First-principles data

Formula, Space group, System, Method, Lowest optical phonon at the zone centre (negative if imaginary) [cm⁻¹]
SbRh₃, "Pm3̄m, no. 221", (001) in-plane biaxial strain of +1.2%, LDA, 115.8